{"compound": "NbMo3", "space_group": "Immm", "method": "GGA-PBEsol", "remark": "without LO-TO splitting", "highest zone-center phonon frequency [cm-1]": 272}